compound & space group & theory & n-type dopability limit E$_C$ − E$_F$ (E$_C$ from one-shot GW) [eV] \\
\hline
barium metaantimonate & P$\bar{3}$1m, No. 162 & r2SCAN for the defects, against the other code's G0W0 band edges & -0.62 \\
Rb$_3$NbTeS$_3$ & P1, No. 1 & r2SCAN+rVV10 for the defects, against the other code's G0W0 band edges & 0.36 \\